Computed values

organosilicate glass (SiCOH) with CH2 as a quarter of its bridges (modelled as Si32C16O48H32), one CH4 molecule by PBE0-D3(BJ) on r2SCAN+rVV10 geometries (remark: not checked against measurements; the glass is a bond-switching model; in some cells one of the path's saddles is unconfirmed, so the barrier may be too low) => barrier to permeation (highest point of the easiest path through the glass, relative to the free gas, median over 5 cells) 0.82 eV, barrier to diffusion (highest point of the easiest path through the glass, relative to the lowest site, median over 5 cells) 1.13 eV
amorphous SiOCN network in which 11% of the atoms are hydrogen (simulation cell Si40O40N18C10H14), one Ne atom, at one cell's bottleneck, in a ring of 11 Si, 2 C, 2 N and 7 O atoms, centred 2.25 Å from the nearest atom of the undisturbed glass, closest contact Ne to H 2.30 Å by PBE0-D3(BJ) on r2SCAN+rVV10 geometries (remark: not checked against measurements; the glass is a bond-switching model; the top is approximate, as no saddle converged) => barrier to permeation (highest point of the easiest path through the glass, relative to the free gas) 0.04 eV, barrier to diffusion (highest point of the easiest path through the glass, relative to the lowest site) 0.13 eV